## near-interface Si dangling bond backed by three Si, SiO2 on Si(001), model 3, d_int = 0.9 Å (in Si, from interface #2)
DFT-HSE06 results
remark: one site in one model; this method failed its lab check
0/-1 trap level above the silicon valence band edge: 0.94 eV

## interstitial hydrogen near the Si2N2O/Si(001) heterointerface, on the a-Si2N2O side, 4.3 Å from interface 2, bonds: 1 N at charge +1, 2 Si at charge -1
DFT-HSE06 results
remark: one site in one model; one charge is only metastable; its depth differs with its charge; this method missed its lab check
+1/-1 trap level above the silicon valence band edge: 1.20 eV
trap depth below the Si conduction band, +1/-1 transition: -0.07 eV
thermodynamic transition level ε(+1/-1) relative to the valence band maximum of amorphous Si2N2O: 2.83 eV
E_CBM(a-Si2N2O) − ε(+1/-1): 2.18 eV

## interstitial H near the interface of Hf0.5Zr0.5O2/SiO2 on Si(001), 0.3 Å into the amorphous SiO2 from interface 4, the lower (001) face of Si against SiO2, bonded to 1 O at charge +1, bonded to 1 Si at charge -1
DFT-r2SCAN results
remark: one site in one model; a metastable level in HSE06; the same calculation in HSE06 missed its lab check
+1/0 trap level above the silicon valence band edge: 0.76 eV

## a Si vacancy near the interface of Si3N4 on Si(001), 3.8 Å into the Si from interface 1
DFT-HSE06 results
remark: one site in one model; a metastable level; includes a wider rearrangement of the stack; this method missed its lab check
+2/+1 trap level above the silicon valence band edge: 0.17 eV

## interstitial H near the interface of Si4O5N2 on Si(001), 0.5 Å into the amorphous Si4O5N2 from interface 1, bonded to 1 Si at charge +1, bonded to 1 Si at charge -1
DFT-HSE06 results
remark: one site in one model; includes a wider rearrangement of the stack; not converged with the cell's size; this method missed its lab check
+1/-1 trap level above the silicon valence band edge: 0.52 eV
trap depth below the Si conduction band, +1/-1 transition: 0.60 eV
thermodynamic transition level ε(+1/-1) relative to the valence band maximum of amorphous Si4O5N2: 3.00 eV
E_CBM(a-Si4O5N2) − ε(+1/-1): 3.00 eV

## Ge vacancy near the heterointerface of Si0.75Ge0.25 coherently grown on Si(001), distance into Si0.75Ge0.25 from interface 1: 4.9 Å, first coordination shell of 1 Ge and 3 Si
DFT-HSE06 results
remark: one site in one model; one charge is only metastable; this method missed its lab check
+1/0 trap level above the silicon valence band edge: 0.10 eV
trap depth below the Si conduction band, +1/0 transition: 1.02 eV

## O vacancy close to the Si(001)/HfO2 interface, interface no. 2, lower (001) face of Si/amorphous HfO2, 4.2 Å from the interface into the HfO2, site coordinated by 3 Hf
DFT-r2SCAN results
remark: one site in one model; a metastable level in HSE06; the same calculation in HSE06 missed its lab check
+1/0 trap level above the silicon valence band edge: 0.75 eV

## O vacancy near the interface of a HfO2 and SiO2 bilayer on Si(110), HfO2 outermost, in HfO2 (amorphous), distance 4.8 Å to the first SiO2–HfO2 boundary, interface 2, site with 3-fold hafnium coordination
DFT-r2SCAN results
remark: one site in one model; one charge is only metastable; the same calculation in HSE06 missed its lab check
+1/0 trap level above the silicon valence band edge: 1.06 eV